First-principles data

HSE06 run on diamond cubic elemental silicon, In-Se pair (InSi–SeSi), in its lowest form at each charge finished: lowest principal elastic dipole moment at charge 0 (positive sign: defect expands the lattice) = 5.7 eV, middle principal value of the elastic dipole tensor Pij at q = 0 (positive = expands the crystal) = 11.1 eV, largest principal value of the elastic dipole tensor in charge state 0 (positive for lattice expansion) = 11.1 eV
r2SCAN run on wurtzite AlN [P63mc], S on N's site next to Ti on Al's site, in its lowest form at each charge (remark: the pair may not be bound; not checked against measurements) finished: lowest principal value of the defect elastic dipole, q = +2, Fermi energy at the valence-band maximum (expansion positive) = 16.6 eV, second-largest principal value of the elastic dipole tensor Pij at q = +2 with the Fermi level at the valence band edge (positive sign for expansion) = 16.6 eV, largest principal value of the elastic dipole tensor in charge state +2 with the Fermi level at the VBM (positive for lattice expansion) = 25.0 eV
r2SCAN run on wurtzite zinc(II) oxide [P6_3mc], S interstitial defect (S_i), in the lowest form on its migration path (remark: a rival form or path lies close; not checked against measurements) finished: lowest principal elastic dipole moment at charge 0 (positive sign: defect expands the lattice) = 15.1 eV, middle principal value of the elastic dipole tensor Pij at q = 0 (positive = expands the crystal) = 15.7 eV, largest principal value of the elastic dipole tensor in charge state 0 (positive for lattice expansion) = 18.6 eV
r2SCAN run on sapphire (aluminium oxide), La-La pair (LaAl–LaAl), in its lowest form at each charge (remark: the supercell may bias an open shell's anisotropy; not checked against measurements) finished: lowest principal value of the defect elastic dipole, q = +1, Fermi energy at the valence-band maximum (expansion positive) = 41.8 eV, second-largest principal value of the elastic dipole tensor Pij at q = +1 with the Fermi level at the valence band edge (positive sign for expansion) = 61.6 eV, largest principal value of the elastic dipole tensor in charge state +1 with the Fermi level at the VBM (positive for lattice expansion) = 66.8 eV